First-principles data

| compound | method | remark | d_TS(ad–Ru), shortest, lowest-barrier hop [Å] | saddle-point height over the outermost atom of the clean surface, lowest-energy hopping path [Å] | QTAIM (Bader) charge at the saddle point of the lowest-barrier hop [e] | magnitude of the adatom's Hirshfeld spin moment at the transition state of the lowest-barrier hop [μB] |
|---|---|---|---|---|---|---|
| individual Hf atom on the (0001) surface of Ru | r2SCAN+rVV10 | the program warned about an electronic state | 2.40 | 1.92 | 1.16 | 0.00 |